Computed values

compound	case	functional	remark	core-level Ru 3d5/2 binding-energy shift (relative to the substrate's own line) [eV]
bare RuAl(110) surface	surface Ru atom (bonded to 6 Al and 4 Ru, and to N of the adsorbate; 0.2 Å above the adsorbate-free surface's top heavy atom) beside intact adsorbed HNEt2, coverage 1.00 per nm²	RPBE ΔSCF on r²SCAN+rVV10 geometries	its lab check passed, but had no case like this	0.15